compound	space group	case	method	remark	result
Ba₂PtNi	R3m	-	optPBE-vdW	-	density of states within about 0.2 eV of the Fermi level 0.880 states/eV per atom; mean Fermi velocity 2.078 10⁵ m/s; largest spin moment on one atom 0.025 μB
IrGeSe	-	(001)-oriented film, ≈14-Å-thick layer with the outermost Se substituted by S, indices in the ordered crystal's lattice basis	DFT-PBEsol	-	density of states within about 0.2 eV of the Fermi level 0.240 states/eV per atom
CrRh₃(111)	Pm3̄m	slab thickness = 6.5 Å	DFT (LDA)	-	density of states within about 0.2 eV of the Fermi level 1.312 states/eV per atom; spin polarisation near the Fermi level 1.70 %; largest spin moment on one atom 1.244 μB
Sc₅RuAl₄(110)	P4/mmm	slab thickness = 4.7 Å	DFT-r2SCAN	-	density of states within about 0.2 eV of the Fermi level 0.758 states/eV per atom
RhPt	I4₁/amd	-	DFT-HSE06	-	density of states within about 0.2 eV of the Fermi level 1.128 states/eV per atom; mean Fermi velocity 4.732 10⁵ m/s
NbW(001)	P4/nmm	slab thickness = 6.5 Å	DFT-r2SCAN	-	density of states within about 0.2 eV of the Fermi level 1.509 states/eV per atom
Nb₂Ni₂GeSi(010)	Pmc2₁	slab thickness = 21.3 Å	DFT-r2SCAN	-	density of states within about 0.2 eV of the Fermi level 0.699 states/eV per atom
Ge₆SiC	R3m	-	DFT-HSE06	-	density of states within about 0.2 eV of the Fermi level 0.054 states/eV per atom
Sc₂InSe(112̄0)	R3̄m	slab thickness = 3.6 Å	DFT-r2SCAN	-	density of states within about 0.2 eV of the Fermi level 0.910 states/eV per atom
ZrRuRhGa(110)	F4̄3m	slab thickness = 4.4 Å	DFT-HSE06	-	density of states within about 0.2 eV of the Fermi level 0.412 states/eV per atom
BaIrRhB₂	I4̄m2	-	MS-B86bl	-	density of states within about 0.2 eV of the Fermi level 0.225 states/eV per atom
RhAuCuZn(110)	F4̄3m	slab thickness = 8.5 Å	DFT-r2SCAN	-	density of states within about 0.2 eV of the Fermi level 0.336 states/eV per atom
LaIr2B2C	I4/mmm	(100) surface, 3.8 Å film	DFT-PBEsol	doubtful	density of states within about 0.2 eV of the Fermi level 0.655 states/eV per atom
Sc₂SiSe	Cmcm	-	DFT-HSE06	-	density of states within about 0.2 eV of the Fermi level 0.357 states/eV per atom
Be₂Hf(112̄0)	P6/mmm	slab thickness = 9.4 Å	DFT-r2SCAN	-	density of states within about 0.2 eV of the Fermi level 0.886 states/eV per atom
BaAu₂GaAl(100)	I4̄m2	slab thickness = 4.5 Å	SG4	-	density of states within about 0.2 eV of the Fermi level 0.997 states/eV per atom